{"compound": "GaScB2O6", "space_group": "R-3, no. 148", "system": "at the lattice parameters of LuScB2O6", "method": "DFT-HSE06", "me* [mₑ]": 1.62}
{"compound": "copper lead fluoride CuPbF6", "space_group": "P-3, no. 147", "method": "SevenNet-0 (machine-learned potential)", "remark": "doubtful: it relaxed to a cell whose proportions differ from the given one's by over 8%", "bulk modulus K [GPa]": 15}
{"compound": "C5H4P2O3Se2", "space_group": "P-1", "method": "r2SCAN+D4", "lowest optical phonon frequency at Γ (imaginary shown as negative) [cm⁻¹]": 39.29, "mean high-frequency relative permittivity": 3.661, "n_avg (long-wavelength limit, mean over directions)": 1.913}
{"compound": "Ta6PdPt", "space_group": "Pm-3", "system": "+1.6% uniaxial strain along [111]", "method": "HSE03", "computed band-gap energy [eV]": 0.0}
{"compound": "K4Cu2AsSb", "space_group": "Amm2", "method": "DD-RSH-CAM", "computed minimum direct band gap [eV]": 2.178}
{"compound": "lanthanum titanium oxide La4Ti3O12", "space_group": "R-3, no. 148", "system": "biaxial ε∥ = +1.6%, (0001) plane", "method": "PET-OMat-S (machine-learned potential)", "energy relative to the unstrained structure [meV per atom]": 6.343, "mean in-plane stress (negative in compression) [GPa]": 4.985}
{"compound": "BeAg2GeS4", "space_group": "I-42m", "method": "DFT-PBEsol", "bulk modulus K [GPa]": 74}
{"compound": "ZrRh intermetallic", "space_group": "Cmmm, no. 65", "method": "DFT-PBEsol", "electronic density of states near the Fermi level (within about 0.2 eV) [states/eV per atom]": 0.917, "avg. Fermi velocity vF [10⁵ m/s]": 4.632}